Au1 Cu3 Ni2 (P4/mmm) by r2SCAN (remark: without LO-TO splitting) => highest optical phonon frequency at Γ 261 cm⁻¹
ordered Mg0.5Hg0.5S (P-4m2), uniaxial [100] strain of -3%, laterally clamped by PET-OMAD-S (machine-learned potential) (remark: without LO-TO splitting) => highest optical phonon frequency at Γ 367 cm⁻¹
MoPt5 (Cmmm) by PBEsol (remark: without LO-TO splitting) => highest optical phonon frequency at Γ 202 cm⁻¹
Ag2 Cd1 Ge1 S2 Se2 (P1) by MACE-MPA-0 (machine-learned potential) (remark: without LO-TO splitting) => highest optical phonon frequency at Γ 319 cm⁻¹
Cu2 Ni1 Sn2 (P-6m2), strained +3.6% in shear between [1-100] and [0001] by HSE06 (remark: without LO-TO splitting) => highest optical phonon frequency at Γ 238 cm⁻¹
Ga1 Pt5 (Cmmm) by HSE06 (remark: without LO-TO splitting) => highest optical phonon frequency at Γ 194 cm⁻¹
As1 I5 Rb2 (I4mm) by LDA (remark: without LO-TO splitting) => highest optical phonon frequency at Γ 235 cm⁻¹
SnGe5 (P3m1), at 4.5 GPa by GFN1-xTB (tight binding) (remark: without LO-TO splitting) => highest optical phonon frequency at Γ 275 cm⁻¹
S3 Si1 Tl1 (P-31m) by PET-OMAD-S+D3(BJ) (machine-learned potential) (remark: without LO-TO splitting) => highest optical phonon frequency at Γ 540 cm⁻¹
Ge2 Mg1 O5 (Cmcm) by r2SCAN (remark: without LO-TO splitting) => highest optical phonon frequency at Γ 867 cm⁻¹
Cs2 F6 Ga1 Na1 (Fm-3m) by r2SCAN (remark: without LO-TO splitting) => highest optical phonon frequency at Γ 496 cm⁻¹
Al2 As1 Ga2 Sb3 (P3m1) by PET-MAD-S 1.6 (machine-learned potential) (remark: without LO-TO splitting) => highest optical phonon frequency at Γ 332 cm⁻¹